| Crystal | System | Functional | Remark | Layer-projected weight of the valence band maximum (VBM) on layer 6 from the bottom [%] | Conduction-band minimum (CBM) located 0.56 of the way from Γ to K, measured from the upper-surface vacuum level [eV] | Proportion of the conduction-band-edge state localised in layer 1 from the bottom [%] | Proportion of the conduction-band-edge state localised in layer 2 from the bottom [%] | Proportion of the conduction-band-edge state localised in layer 3 from the bottom [%] | Proportion of the conduction-band-edge state localised in layer 4 from the bottom [%] |
|---|---|---|---|---|---|---|---|---|---|
| a 6-layer stack of MoS2 in AbA BcB CaC BcB CaC AbA stacking | sites lettered from the bottom, anions in capitals | rev-vdW-DF2 with spin-orbit coupling | not checked against measurements | 9 | -4.713 | 16 | 26 | 22 | 24 |